Computed values

PET-OMat-S (machine-learned potential) run on CoNiSi4 [#129], +1.8% shear strain between [001] and [100] finished: energy relative to the unstrained cell = 0.800 meV/atom, shear stress = 1.145 GPa